{"formula": "TiO2 in the rutile structure with Ti partially replaced by Al and Ta (1 and 1, respectively, in 8 formula units)", "case": "lowest-energy configuration found, (101) film epitaxially strained to IrO2, space group P1, ideal rutile axes, single domain at 0 K and constant strain", "xc": "GGA-PBEsol", "remark": "the same calculation in r2SCAN+rVV10 missed its lab check; for one orientation of the dopants; r2SCAN+rVV10 missed a lab check of how strain shifts anatase's soft mode; undoped rutile TiO2 comes out much too soft", "field-induced polarization perpendicular to the film at 1 MV/cm, for the softer field polarity [μC/cm2]": 11.83, "dielectric energy storage density under 1 MV/cm perpendicular to the film for the softer field sign [J/cm³]": 5.89}
{"formula": "amorphous HfO2 slab terminated by 6.7 F per nm²", "case": "reaction F* + SiMe3(NMe2) → NMe2* + SiMe3F (SiMe3(NMe2) = (dimethylamino)trimethylsilane), lateral cell area: 1.19 nm²", "xc": "r2SCAN+rVV10", "remark": "one patch of a glass that a learned potential made; the slab has a lower form", "Si–F separation at the saddle point for the bond that forms [angstrom]": 1.77, "N–Hf separation at the saddle point for the bond that forms [angstrom]": 2.17, "Si–N separation at the saddle point for the bond that breaks [angstrom]": 2.50, "F–Hf separation at the saddle point for the bond that breaks [angstrom]": 2.12, "lower bound on the imaginary frequency along the reaction coordinate at the transition state [cm^-1]": 121, "zero-point correction to the TS energy referenced to the separated reactants [eV]": 0.05}
{"formula": "InGaZnO4 in the amorphous phase", "case": "O vacancy (charge +1; the missing O was bonded to 2 In and 1 Ga; nearest metals In at 1.9 Å, In at 2.0 Å, Ga at 2.6 Å, Ga at 2.7 Å and In at 3.5 Å)", "xc": "r2SCAN meta-GGA", "remark": "not checked against measurements; a learned potential made the glass", "standard deviation of the full EPR spectrum due to In, Ga and H hyperfine splittings [mT]": 334.1, "standard deviation of the full EPR spectrum due to In, Ga and H hyperfine splittings excluding the largest-contributing nucleus [mT]": 173.3, "PR_spin (fraction of cell, ≈170 atoms)": 0.052}
{"formula": "tetragonal (P42/nmc) ZrO2 with Ge on 6.25% of the cation sites", "case": "clamped to the polar phase's (001) plane at -1% biaxial strain, in its own lowest orientation, one quasi-random Zr30Ge2O64 cell", "xc": "r2SCAN+rVV10", "mean Ge charge state from Bader partitioning, positive for electron loss [e]": 2.49, "mean Zr charge state from Bader partitioning, positive for electron loss [e]": 2.70, "mean O charge state from Bader partitioning, positive for electron loss [e]": -1.34}
{"formula": "a-In–Ga–Zn–O with cation ratio In:Ga:Zn = 2:1:1", "case": "O atom (bonded to 3 In; 3.93 Å from the defect) at an O vacancy holding two H (charge +2; as one H on metal and a hydroxyl; the missing O was bonded to 4 In; nearest metals In at 2.0 Å, In at 2.3 Å, In at 2.4 Å, In at 2.7 Å and In at 3.6 Å)", "xc": "r2SCAN meta-GGA", "remark": "such values missed their lab check; a learned potential made the glass", "oxygen-17 quadrupolar coupling C_Q [MHz]": -5.16, "asymmetry parameter of the nuclear quadrupole interaction": 0.81}
{"formula": "Pt4 cluster adsorbed on monolayer WSe2", "case": "most stable 3D or vertical isomer", "xc": "r2SCAN+rVV10", "shortest Pt-Pt distance in the cluster [angstrom]": 2.54, "nearest-neighbour distance to surface Se [angstrom]": 2.33, "overall charge state of the cluster from Bader charge analysis [e]": -0.28, "net Hirshfeld spin moment of the cluster [Bohr magnetons]": 1.8, "E_adh (vs. isolated cluster at its as-adsorbed geometry, positive if bound) [eV]": 4.22}
{"formula": "near-interfacial V_O defect containing 2 added H atoms, a-HfO2 on a-In2O3", "case": "distance from interface 1 into the amorphous In2O3: 1.3 Å", "xc": "r2SCAN meta-GGA", "remark": "one site in one model; shallow levels aren't counted; the passivant doesn't stay bonded at the defect; a nearby site is lower; a lower state of another sort isn't counted", "q for E_VBM ≤ E_F ≤ E_CBM in a-In2O3 [e]": 4}
{"formula": "CuCl2(001) facet", "case": "reaction Cu* + 2 Cl* + 2 HI(g) → Cu vacancy + CuI2(g) + 2 HCl(g) at a top Cu atom (originally bonded to 4 Cl), lateral cell area of 1.67 nm²", "xc": "r2SCAN+rVV10", "remark": "this method missed its lab check on which materials etch; a lower magnetic state may exist", "total reaction energy per atom removed [eV]": 2.74}